Nb3TiRh2 (No. 99) / optB88-vdW / density of states N(E) averaged over approximately E_F ± 0.2 eV: 0.976 states/eV per atom
MoN (molybdenum mononitride) (No. 194), biaxially strained by +2.4% in the (10-10) plane, cell otherwise fixed / rev-vdW-DF2 / density of states N(E) averaged over approximately E_F ± 0.2 eV: 0.420 states/eV per atom
Cu3Si (tricopper silicide) (No. 221), fixed Ni3Si cell / OFR2 / density of states N(E) averaged over approximately E_F ± 0.2 eV: 0.247 states/eV per atom / Fermi-surface average of v_F: 10.26 10⁵ m/s
V5Pd (No. 65) / vdW-DF / density of states N(E) averaged over approximately E_F ± 0.2 eV: 1.025 states/eV per atom
YCu4Zn2 (I4/mmm), +2.25% biaxial strain in the (001) plane, other dimensions held / MS0 / density of states N(E) averaged over approximately E_F ± 0.2 eV: 0.457 states/eV per atom
HgRh2NiC (No. 123) / PBEsol+SOC / density of states N(E) averaged over approximately E_F ± 0.2 eV: 0.322 states/eV per atom
Rh3Pt (No. 139) / WC / density of states N(E) averaged over approximately E_F ± 0.2 eV: 1.499 states/eV per atom / Fermi-surface average of v_F: 4.023 10⁵ m/s
Mg2Y3Al (No. 164) / PBEsol / density of states N(E) averaged over approximately E_F ± 0.2 eV: 0.988 states/eV per atom / G_Hill: 30.78 GPa / aggregate Young's modulus Y (VRH): 77.06 GPa / second-order elastic constant C11: 110.4 GPa / second-order elastic constant C12: 30.12 GPa / second-order elastic constant C13: 16.01 GPa
HfPdGe (No. 187) / WC / density of states N(E) averaged over approximately E_F ± 0.2 eV: 0.372 states/eV per atom / Fermi-surface average of v_F: 5.647 10⁵ m/s
Cu4S3O (No. 121) / r²SCAN / density of states N(E) averaged over approximately E_F ± 0.2 eV: 0.421 states/eV per atom
Hf2CO (No. 129), fixed Hf2CN cell / GAM / density of states N(E) averaged over approximately E_F ± 0.2 eV: 0.358 states/eV per atom
Zr4AuSnC2 (No. 187) / LDA / density of states N(E) averaged over approximately E_F ± 0.2 eV: 0.616 states/eV per atom
TaNbC2 (No. 59) / HSE12s+SOC / density of states N(E) averaged over approximately E_F ± 0.2 eV: 0.261 states/eV per atom
Gd3RhZn2 (No. 123) / LDA / density of states N(E) averaged over approximately E_F ± 0.2 eV: 0.676 states/eV per atom / spin polarization P close to the Fermi level: -2.11 % / largest single-site spin moment (m_max): 7.434 μB
Nb2Si (No. 140) / LDA / density of states N(E) averaged over approximately E_F ± 0.2 eV: 0.697 states/eV per atom
HfCo3Zn2 (P4/mmm) / HSEsol (remark: doubtful: the cell isn't fully relaxed) / density of states N(E) averaged over approximately E_F ± 0.2 eV: 0.261 states/eV per atom / spin polarization P close to the Fermi level: 18.53 % / largest single-site spin moment (m_max): 2.013 μB
BeSiB (F-43m), on the lattice of BeAlB / vdW-DF2 / density of states N(E) averaged over approximately E_F ± 0.2 eV: 0.382 states/eV per atom / Fermi-surface average of v_F: 9.003 10⁵ m/s / polarization-averaged intraband plasma energy: 9.204 eV / (ρλ)_avg over directions: 5.670 10⁻¹⁶ Ω m²
Mg2HfZrAu4 (No. 123) / SCAN+rVV10 / density of states N(E) averaged over approximately E_F ± 0.2 eV: 0.463 states/eV per atom
BaSrPt2Ge6 (No. 38), under uniaxial strain of -0.5% in the [001] direction / PBEsol / density of states N(E) averaged over approximately E_F ± 0.2 eV: 0.321 states/eV per atom / total energy per atom referenced to zero strain: 0.157 meV/atom / uniaxial stress (tension positive): -0.529 GPa
La3RuZn2 (No. 123), biaxially strained by -2.4% in the (001) plane, cell otherwise fixed / HSE06 / density of states N(E) averaged over approximately E_F ± 0.2 eV: 0.834 states/eV per atom / total energy per atom referenced to zero strain: 11.48 meV/atom / average of the two in-plane principal stresses (tension taken as positive): -3.245 GPa
V3Mo2Rh (P4/mmm) / PBEsol / density of states N(E) averaged over approximately E_F ± 0.2 eV: 0.829 states/eV per atom / G_Hill: 70.42 GPa / aggregate Young's modulus Y (VRH): 192.7 GPa / second-order elastic constant C11: 393.8 GPa / second-order elastic constant C12: 187.7 GPa / second-order elastic constant C13: 151.6 GPa
HfWNb2C4 (No. 47) / WC / density of states N(E) averaged over approximately E_F ± 0.2 eV: 0.337 states/eV per atom
Zn3In2Te2 (No. 166) / vdW-DF3-opt1 / density of states N(E) averaged over approximately E_F ± 0.2 eV: 0.513 states/eV per atom
PtZnAg2 (P4mm), on the lattice of PtAuAg2 / PBEsol+SOC / density of states N(E) averaged over approximately E_F ± 0.2 eV: 0.301 states/eV per atom / Fermi-surface average of v_F: 9.535 10⁵ m/s